DFT results

rev-vdW-DF2 run on Si-terminated IrSi(011) with Cl at the transition state for inward diffusion, axes b < a < c, 1.3 Cl atoms/nm², between its most stable site on the surface and that up to 2.15 Å deep (remark: a whole plane shifted sideways, so it may depend on the slab's size; the saddle leads to a state with a displaced host atom) finished: Cl height above the topmost atoms of the clean surface = -1.91 Å, nearest Cl–Si separation = 2.24 Å, nearest Cl–Ir separation = 2.33 Å, Bader net atomic charge Q(Cl) = -0.61 e
rev-vdW-DF2 run on Cl* on Co/Si-terminated CoSi2(110), 1.2 Cl atoms/nm², most stable site finished: Cl height above the topmost atoms of the clean surface = 1.83 Å, nearest Cl–Si separation = 2.22 Å, nearest Cl–Co separation = 2.38 Å, Bader net atomic charge Q(Cl) = -0.64 e